DFT results

At the rev-vdW-DF2 level, gaseous Ga(C13H25N2)(Me)2 (C13H25N2 has SMILES CC(=CC(C)=NC(C)(C)C)[N-]C(C)(C)C) (from the crystal with space group Fdd2, 2 formula units per primitive cell, hypothetical packing copied from the Al analogue) shows a dipole moment of 1.94 D, a d_avg(Ga–N) of 2.025 angstrom and a d_avg(Ga–C) of 1.998 angstrom.